DFT results

We ran PBEsol + spin-orbit coupling on Heusler LiNi2Sn and found that its electrical resistivity at 300 K is 9 μΩ-cm.